Calculated properties

r²SCAN gives Ag5Zn4In (P4/mmm) a bulk modulus B0 of 96 GPa. r2SCAN+rVV10 gives NdAgHg (P-6m2) a bulk modulus B0 of 71 GPa. r2SCAN+D4 predicts that Ge2S3 (C2) has a bulk modulus B0 of 18 GPa. r²SCAN predicts that K3Hg11 (Immm) has a bulk modulus B0 of 17 GPa. r²SCAN gives BaPd2Zn2 (Fddd) a bulk modulus B0 of 49 GPa. r²SCAN gives rock-salt CdO a bulk modulus B0 of 149 GPa. In experiments on CdO (Fm-3m), the bulk modulus is 148 GPa (halite, static compression). r²SCAN gives Cu7Ag (Pmmm) a bulk modulus B0 of 150 GPa. r²SCAN predicts that TiVSnC (P63mc) has a bulk modulus B0 of 145 GPa. r²SCAN gives TaNbC2 (R-3m) a bulk modulus B0 of 325 GPa. r2SCAN+rVV10 gives Li8In3 (R-3m) a bulk modulus B0 of 27 GPa. r²SCAN gives SrZnSb2 (Pnma) a bulk modulus B0 of 40 GPa. r2SCAN+rVV10 gives Nd2InGa2 (P4/mbm) a bulk modulus B0 of 70 GPa. r²SCAN predicts that Mg3Nb6O11 (P-3m1) has a bulk modulus B0 of 197 GPa. r²SCAN predicts that Rb5Sb2As2 (C2/m) has a bulk modulus B0 of 15 GPa. r²SCAN predicts that Mn8H5 (P-3m1) has a bulk modulus B0 of 79 GPa. r2SCAN+rVV10 gives Mg6TiO8 (Fm-3m) a bulk modulus B0 of 151 GPa.